Calculated properties

crystal & symmetry & method & polycrystalline shear wave velocity [km s⁻¹] & Debye characteristic temperature from elastic data [K] \\
\hline
orthorhombic CuAgIn2Sn2Se8 & Imm2 & PET-OMAD-S (machine-learned potential) & 1.775 & 204.5 \\
tetragonal ordered Hf0.25Zr0.25Ti1.5Mn & I4/mmm & r²SCAN & 2.699 & 363.1 \\
orthorhombic SrCuFeCoF8 & Cmm2 & PET-OMat-S (machine-learned potential) & 2.353 & 325.4 \\
Pt2CoNiAl6 & Pm & PET-OMat-S (machine-learned potential) & 3.096 & 416.0 \\
monoclinic In2Ga6As2Bi3Sb3 & C2 & PET-OMAD-S (machine-learned potential) & 1.831 & 197.1 \\
Zr4Cu3AuAlGa3 & R3m & MACE-MPA-0 (machine-learned potential) & 2.416 & 301.9 \\
monoclinic Zr3Si2Ge & C2/c & PET-OMAD-S (machine-learned potential) & 3.593 & 455.8 \\
monoclinic ordered Mg0.5Zn0.25Cd0.25S & Cm & PET-OMat-S (machine-learned potential) & 2.578 & 302.4 \\
monoclinic Fe3PdPt3Ni2 & Cm & EAM (force field) & 1.762 & 255.2 \\
rhombohedral Hf3Ta3Zr2V & R3 & PET-OMat-S (machine-learned potential) & 1.599 & 197.6 \\
BaSn2Ge & I-42m & MACE-MPA-0 (machine-learned potential) & 1.444 & 155.1 \\
orthorhombic RhCo2Ir6 & Immm & MACE-MPA-0 (machine-learned potential) & 3.207 & 443.5 \\
monoclinic ordered Mg0.5Hg0.5Se0.25Te0.75 & Pm & PBEsol & 1.450 & 152.8 \\
hexagonal Fe3Pb2Ge & P-6m2 & PET-OMat-S (machine-learned potential) & 1.905 & 240.5 \\
Cd2HgZn3Te6 & P31m & MACE-MPA-0 (machine-learned potential) & 1.646 & 170.8 \\
Ba5SrZrO8 & Immm & SevenNet-l3i5 (machine-learned potential) & 2.788 & 334.4 \\